| Crystal | Case | Functional | Remark | Result |
|---|---|---|---|---|
| substitutional nitrogen (N_O) near the interface in an amorphous Al2O3-on-InGaZn4O7 stack, both layers amorphous | distance to interface 1 = 1.0 Å, in a-InGaZn4O7, nearest neighbors 1 × Al, 2 × Ga, 1 × Zn | TASK | one site in one model; one charge is only metastable; includes a wider rearrangement of the stack; not converged with the cell's size; the same calculation in HSE06 missed its lab check | trap energy ET − EV for the +4/+3 transition, with respect to the a-InGaZn4O7 valence band -1.08 eV |
| substitutional germanium (Ge_Hf) near the interface in an amorphous HfO2-on-InGaZn4O7 stack, both layers amorphous | 5-coordinated site (all O) in amorphous HfO2, 1.1 Å away from interface 1 | r2SCAN meta-GGA | one site in one model; the glass itself may hold the carrier; includes a wider rearrangement of the stack; involves a charge at which the stack's own anions bond to each other; the same calculation in HSE06 missed its lab check | trap energy ET − EV for the +2/0 transition, with respect to the a-InGaZn4O7 valence band 0.21 eV |